Computed values

Formula; Case; Theory; Remark; Average Zr–ligand bond length [Å]; Shortest Zr bond length [Å]; Zr effective coordination number; Maximum Zr displacement from the ideal position [Å]; Maximum O displacement from the ideal position [Å]
perovskite SrZrO₃ with 1 Mg and 2 Nb both substituting for Zr per 8 formula units; lowest-energy arrangement identified, zero stress, space group P1̄; r²SCAN+rVV10; not checked against measurements; 2.090; 2.059; 6; 0.00; 0.52